Simulation summary

Y3AsO6 (R-3); MACE-MPA-0 (machine-learned potential); frequency of the lowest Γ-point optical mode (negative values denote imaginary frequencies): -215.4 cm^-1
CoNiV2P4 (P-3m1); SevenNet-l3i5 (machine-learned potential); frequency of the lowest Γ-point optical mode (negative values denote imaginary frequencies): 108.3 cm^-1
CrMnAs2 (Pmn21); GGA-PBEsol; frequency of the lowest Γ-point optical mode (negative values denote imaginary frequencies): 130.9 cm^-1
Cs2YScTe4 (P-3m1); GGA-PBEsol; frequency of the lowest Γ-point optical mode (negative values denote imaginary frequencies): 30.63 cm^-1; relative permittivity εr (electronic contribution, averaged over directions): 7.685; polarization-averaged long-wavelength refractive index: 2.772
SrSc2FeO6 (R-3); PET-OMat-S (machine-learned potential); frequency of the lowest Γ-point optical mode (negative values denote imaginary frequencies): 72.03 cm^-1
YAl5B2N8 (P3m1); PET-OMat-S (machine-learned potential); frequency of the lowest Γ-point optical mode (negative values denote imaginary frequencies): -63.07 cm^-1
Nb2Fe3Ni4 (C2/m); SevenNet-l3i5 (machine-learned potential); frequency of the lowest Γ-point optical mode (negative values denote imaginary frequencies): 75.35 cm^-1
NpO2F2 (R-3m); BEEF-vdW; frequency of the lowest Γ-point optical mode (negative values denote imaginary frequencies): 68.53 cm^-1
Tl2GeI4 (I4/mmm); GGA-PBEsol; frequency of the lowest Γ-point optical mode (negative values denote imaginary frequencies): -26.91 cm^-1
BaAl2Sn2O8 (P-3); SevenNet-l3i5 (machine-learned potential); frequency of the lowest Γ-point optical mode (negative values denote imaginary frequencies): 57.46 cm^-1
Ru4Au5 (I4/mmm); SevenNet-l3i5 (machine-learned potential); frequency of the lowest Γ-point optical mode (negative values denote imaginary frequencies): 41.10 cm^-1
Cs2CrOBr5 (I4mm); CHGNet 0.3.0 (machine-learned potential); frequency of the lowest Γ-point optical mode (negative values denote imaginary frequencies): 15.66 cm^-1
C6H4BCl3N2Se (C2/m), pressurized to 6 GPa; r2SCAN+D3(BJ); frequency of the lowest Γ-point optical mode (negative values denote imaginary frequencies): 74.79 cm^-1
Sc2MnFeIr2Al2 (P-4m2); rVV10; frequency of the lowest Γ-point optical mode (negative values denote imaginary frequencies): 87.59 cm^-1
KCr2F7 (Cmmm); GGA-PBEsol (remark: not the ground state); frequency of the lowest Γ-point optical mode (negative values denote imaginary frequencies): -246.1 cm^-1
chalcopyrite AgAlSe2 (I-42d); GGA-PBEsol; frequency of the lowest Γ-point optical mode (negative values denote imaginary frequencies): 25.92 cm^-1
Ti5Co4Ag (P4/mmm); SevenNet-l3i5 (machine-learned potential); frequency of the lowest Γ-point optical mode (negative values denote imaginary frequencies): 40.21 cm^-1
Nb2CSe2 (R-3m), starting from the R-3m structure; optB88-vdW; frequency of the lowest Γ-point optical mode (negative values denote imaginary frequencies): 105.2 cm^-1
tetragonal CaTiO3 (I4/mcm); r²SCAN; frequency of the lowest Γ-point optical mode (negative values denote imaginary frequencies): -106.1 cm^-1
BaCuPTe4 (I-4); GGA-PBEsol; frequency of the lowest Γ-point optical mode (negative values denote imaginary frequencies): 24.39 cm^-1
PdCoSn6 (R-3); MACE-MPA-0 (machine-learned potential); frequency of the lowest Γ-point optical mode (negative values denote imaginary frequencies): 10.56 cm^-1
Hf4GaGeB2 (P-6m2); PET-MAD-S 1.6 (machine-learned potential); frequency of the lowest Γ-point optical mode (negative values denote imaginary frequencies): 57.20 cm^-1
SrHfGe2O6 (F-43m); MACE-MPA-0 (machine-learned potential); frequency of the lowest Γ-point optical mode (negative values denote imaginary frequencies): -195.9 cm^-1
Sn6Ge5Si5 (P3m1); PET-OMat-S+D3(BJ) (machine-learned potential); frequency of the lowest Γ-point optical mode (negative values denote imaginary frequencies): 25.62 cm^-1